Simulation summary

We ran r2SCAN+rVV10 on BaYMnSe4 [P-1] and found that its main component V_zz of the EFG tensor at Ba is 5.52 ×10²¹ V/m², its asymmetry parameter of the electric field gradient at Ba is 0.22, its magnitude of the Ba quadrupole coupling constant is 31.5 MHz, its maximum barium nuclear quadrupole resonance (NQR) frequency is 15.9 MHz, its main component V_zz of the EFG tensor at Y is 5.25 ×10²¹ V/m² and its asymmetry parameter of the electric field gradient at Y is 0.55.